First-principles data

Compound; Symmetry; System; Method; Remark; Result
KFe2As2; I4/mmm; -; DFT (PBE); -; magnetic moment 0.31 μB per atom
CeAl3; Pm-3m; (111)-oriented surface, 5.0 Å film; DFT (r2SCAN); doubtful; density of states within about 0.2 eV of the Fermi level 2.317 states/eV per atom
Pb4SnSe4Te; R3m; (11-20)-oriented surface, 8.7 Å film; DFT (PBEsol); -; surface energy 0.35 J/m²
Ga5AlSb6; P1; substitutional magnesium on the gallium site (Mg_Ga) (site 5 of 5), 1 in 10; PET-OMat-S (machine-learned potential); -; substitution energy 0.20 eV
KInS2; R-3m; -; PBE0@PBE; -; "computed widest gap near the Fermi level 3.415 eV; computed gap between filled and empty levels 3.415 eV"
GaAl3As3Bi; R3m; neutral gallium vacancy defect (Vac_Ga), 32-atom cell, from the pure elements; optB88-vdW; doubtful: it includes the strain energy of another functional's geometry; formation energy 2.34 eV
CsAg4Se3; P4/mmm; substitutional bromine on the selenium site (Br_Se) (4-fold site), 1 in 12; DFT (r2SCAN); -; density of states within about 0.4 eV of the Fermi level 0.340 states/eV per atom
ZrRuSi2; Pmc2_1; (010)-oriented surface, 21.2 Å film; DFT (PBE); -; work function 2.94 eV
NiAgIn4; I422; (100)-oriented surface, 6.8 Å film; DFT (PBE); -; "mean distance to the nearest neighbour 2.682 Å; distance between the film's outermost nuclei 5.715 Å; shortest distance between two atoms 2.634 Å"
CGe4Si7; Cm; -; DFT (r2SCAN); -; "lattice constant a 14.05 Å; lattice constant b 3.750 Å; lattice constant c 9.039 Å"
Al2CS; R-3m; -; DFT (PBE); -; "lattice constant a 3.209 Å; lattice constant c 16.49 Å; density 3.323 g/cm³; mean distance to the nearest neighbour 2.222 Å; shortest distance between two atoms 2.121 Å"
ordered W0.25Mo0.75S2; Pm; -; DFT (PBE); -; hole mass (harmonic mean over directions) 0.663 m_e
Sn2Si6C7Ge; P3m1; -; DFT (LDA); doubtful: it includes the strain energy of another functional's geometry; formation energy 0.29 eV per atom
ordered Hf0.5Zr0.5S2; P-3m1; substitutional antimony on the sulfur site (Sb_S) (next to 3 Hf), 1 in 16; r2SCAN+D3(BJ); -; "lattice constant a 3.643 Å; lattice constant c 11.98 Å; mean distance from the doped site to its 3 nearest neighbours 2.934 Å; change in volume per atom 2.215 %"
Cd5SeTe4; R3m; (010) surface, 9.1 Å film; DFT (LDA); doubtful: it includes the strain energy of another functional's geometry; surface energy 0.34 J/m²
Al8P4SbAs3; R3m; -; DFT (PBE); doubtful: it includes the strain energy of another functional's geometry; formation energy -0.48 eV per atom